Simulation summary

We ran rev-vdW-DF2 on 3R-Lu2CCl2 (remark: doubtful) and found that its hole mass (harmonic mean over directions) is 0.921 m_e.